{"compound": "Na4Sc3AlTe8", "space_group": "R-3m", "method": "r²SCAN+rVV10", "enthalpy of formation [eV atom⁻¹]": -1.23}
{"compound": "GaAlTe2", "space_group": "Pnma", "method": "r²SCAN+rVV10", "enthalpy of formation [eV atom⁻¹]": -0.34}
{"compound": "CdSiSb2", "space_group": "I-42d", "method": "r²SCAN+rVV10", "enthalpy of formation [eV atom⁻¹]": 0.04}
{"compound": "La6S5", "space_group": "C2/m", "method": "r²SCAN+rVV10", "enthalpy of formation [eV atom⁻¹]": -2.20}
{"compound": "Pb2US4Br", "space_group": "C2/m", "method": "r²SCAN+rVV10", "enthalpy of formation [eV atom⁻¹]": -1.12}
{"compound": "CaMgPb", "space_group": "Pnma", "method": "r2SCAN meta-GGA", "enthalpy of formation [eV atom⁻¹]": -0.58}
{"compound": "Ba3IrIn3", "space_group": "C2/m", "method": "r2SCAN meta-GGA", "enthalpy of formation [eV atom⁻¹]": -0.48}
{"compound": "BaZnCo2F8", "space_group": "P-1", "method": "r²SCAN+U", "enthalpy of formation [eV atom⁻¹]": -2.79}
{"compound": "Cs2P3", "space_group": "Fmmm", "method": "r²SCAN+rVV10", "enthalpy of formation [eV atom⁻¹]": -0.62}
{"compound": "Na2CaHfS4", "space_group": "P2/m", "method": "r2SCAN meta-GGA", "enthalpy of formation [eV atom⁻¹]": -1.87}
{"compound": "C20H40Ag2N2O6S8", "space_group": "P-1", "method": "r²SCAN+rVV10", "enthalpy of formation [eV atom⁻¹]": -0.16}
{"compound": "Ag6Al", "space_group": "I4/mmm", "method": "r2SCAN meta-GGA", "enthalpy of formation [eV atom⁻¹]": -0.01}
{"compound": "CaPd2Bi2", "space_group": "P2_1/m", "method": "r2SCAN meta-GGA", "enthalpy of formation [eV atom⁻¹]": -0.55}
{"compound": "RuPdGa2", "space_group": "Fm-3m", "method": "r2SCAN meta-GGA", "enthalpy of formation [eV atom⁻¹]": -0.45}
{"compound": "Ti2MoPd", "space_group": "P4/mmm", "method": "r2SCAN meta-GGA", "enthalpy of formation [eV atom⁻¹]": -0.43}
{"compound": "Fe3CoAl4", "space_group": "P4/mmm", "method": "r2SCAN meta-GGA", "enthalpy of formation [eV atom⁻¹]": -0.30}